Computed values

## the reaction Ir(CH2CHCHCH2)Cp(g) + 9 (CH3)2NNH2(g) → Ir(s) + 9 CH3NCH2(g) + 9 HCN(g) + 29/2 H2(g)
ωB97M-V with measured sublimation enthalpies results
remark: this method missed its lab check
reaction enthalpy ΔH at T = 298 K: 11.10 eV

## reaction Rh(EtCp)(cod)(g) + 9/4 CH3CH2OH(g) → Rh(s) + 9/4 CH2CO(g) + 15/2 C2H4(g), cod: 1,5-cyclooctadiene
ωB97M(2) with measured sublimation enthalpies results
remark: the same calculation in ωB97M-V missed its lab check
reaction enthalpy ΔH at T = 298 K: 7.43 eV

## reaction Ru(acac)3(g) + 3/2 Si2H6(g) → Ru(s) + 3 SiH3OC(CH3)(CHC(CH3)(O))(g), acac: acetylacetonate
ωB97M(2) with measured sublimation enthalpies results
remark: the same calculation in ωB97M-V missed its lab check
reaction enthalpy ΔH at T = 298 K: -1.91 eV

## reaction Ta(N(CH3)2)5(g) + 3 AlH3(N(CH3)3)(g) → Al3Ta(s) + 3 N(CH3)3(g) + 5 CH3NCH2(g) + 7 H2(g)
ωB97M(2) with measured sublimation enthalpies and rev-vdW-DF2's formation energy of the solid results
remark: the same calculation in ωB97M-V missed its lab check
reaction enthalpy ΔH at T = 298 K: 5.97 eV

## reaction NbCl5(g) + 2 SiCl4(g) + 13/2 H2(g) → NbSi2(s) + 13 HCl(g)
ωB97M(2) with measured sublimation enthalpies and rev-vdW-DF2's formation energy of the solid results
remark: the same calculation in ωB97M-V missed its lab check
reaction enthalpy ΔH at T = 298 K: 6.80 eV

## reaction 11/2 [Al(N(CH3)2)3]2(g) + 2 TaF5(g) → Ta2Al(s) + 10 Al(N(CH3)2)2F(g) + 13 CH3NCH2(g) + 13/2 H2(g)
ωB97M-V with measured sublimation enthalpies and rev-vdW-DF2's formation energy of the solid results
remark: this method missed its lab check
reaction enthalpy ΔH at T = 298 K: 25.51 eV

## reaction Ti(N(CH3)2)2Cl2(g) + 1/2 [AlCl3]2(g) + 3/2 H2(g) → TiAl(s) + 2 CH3NCH2(g) + 5 HCl(g)
ωB97M(2) with measured sublimation enthalpies and rev-vdW-DF2's formation energy of the solid results
remark: the same calculation in ωB97M-V missed its lab check
reaction enthalpy ΔH at T = 298 K: 8.44 eV

## reaction RuH2(PF3)4(g) + 3/2 [Al(CH3)2Cl]2(g) + 1/2 H2(g) → RuAl(s) + 2 Al(CH3)3(g) + 4 PF3(g) + 3 HCl(g)
ωB97M(2) with measured sublimation enthalpies and rev-vdW-DF2's formation energy of the solid results
remark: the same calculation in ωB97M-V missed its lab check
reaction enthalpy ΔH at T = 298 K: 6.95 eV

## the reaction 2 Ru(C6H6)(chd)(g) + 3 SiH3N(CH3)2(g) → Ru2Si3(s) + 2 C6H6(g) + 3 CH3NCH2(g) + 6 C2H2(g) + 8 H2(g), chd: 1,3-cyclohexadiene
CCSD(T) with measured sublimation enthalpies and rev-vdW-DF2's formation energy of the solid results
reaction enthalpy ΔH at T = 298 K: 11.09 eV

## reaction Ti(N(CH3)2)3Cp(g) + 3 SiH3Cl(g) → TiSi2(s) + SiHCl3(g) + 3 CH3NCH2(g) + 5/2 C2H4(g) + 3 H2(g)
ωB97M-V with measured sublimation enthalpies and rev-vdW-DF2's formation energy of the solid results
remark: this method missed its lab check
reaction enthalpy ΔH at T = 298 K: 2.60 eV

## the reaction Ru(EtCp)2(g) + SiH4(g) → RuSi(s) + 2 cyclo[C(CHCH3)CHCHCHCH](g) + 3 H2(g)
ωB97M(2) with measured sublimation enthalpies and rev-vdW-DF2's formation energy of the solid results
remark: the same calculation in ωB97M-V missed its lab check
reaction enthalpy ΔH at T = 298 K: 1.87 eV

## reaction Mo(N(CH3)2)4(g) + 3 BH3(g) → Mo(s) + 3 BH2N(CH3)2(g) + HN(CH3)2(g) + H2(g)
CCSD(T) with measured sublimation enthalpies results
reaction enthalpy ΔH at T = 298 K: -6.99 eV